DFT results

Cu$_{2}$Ir$_{3}$ (space group No. 166) | GGA-PBEsol | density of states within about 0.2 eV of the Fermi energy: 0.931 states/eV per atom
Ga$_{2}$PdY(010) surface (space group No. 63), thickness t = 15.0 Å | HSE | density of states within about 0.2 eV of the Fermi energy: 0.353 states/eV per atom
TaIr (space group Pmma), (100) surface, 20.6 Å film | mBEEF | density of states within about 0.2 eV of the Fermi energy: 0.672 states/eV per atom
BSe$_{2}$Ta$_{2}$ (space group No. 166), 2D sheet, 1 layer thick | r²SCAN+D3(BJ) | density of states within about 0.2 eV of the Fermi energy: 0.310 states/eV per atom
GeSbTe3 (space group P21/m) | r²SCAN (remark: doubtful) | density of states within about 0.2 eV of the Fermi energy: 0.530 states/eV per atom
Cu$_{6}$HfZr (space group No. 148) | r²SCAN+D3(BJ)-ATM | density of states within about 0.2 eV of the Fermi energy: 0.631 states/eV per atom
BiNbZr$_{3}$, slab model of the (001) surface, ~11 Å thick, indexed on the ordered crystal's axes, outermost Bi replaced by Sb | r²SCAN | density of states within about 0.2 eV of the Fermi energy: 1.173 states/eV per atom
Ga$_{2}$OSc$_{4}$(100) surface (space group No. 139), thickness t = 4.2 Å | GGA-PBEsol | density of states within about 0.2 eV of the Fermi energy: 0.854 states/eV per atom
AsGa$_{2}$P, slab model of the (0001) surface, thickness ~13 Å, In replacing the outermost Ga atoms | LDA | density of states within about 0.2 eV of the Fermi energy: 0.709 states/eV per atom
Co$_{6}$HfSi$_{6}$(10$\bar{1}$1) surface (space group No. 191), thickness t = 3.7 Å | r²SCAN+rVV10 | density of states within about 0.2 eV of the Fermi energy: 0.841 states/eV per atom
CoMn$_{3}$, slab model of the (0001) surface, thickness ~8 Å, Ni replacing the outermost Co atoms | r²SCAN | density of states within about 0.2 eV of the Fermi energy: 0.992 states/eV per atom
GaSc$_{2}$Zn, slab model of the (110) surface, thickness ≈ 9 Å | GAM | density of states within about 0.2 eV of the Fermi energy: 0.928 states/eV per atom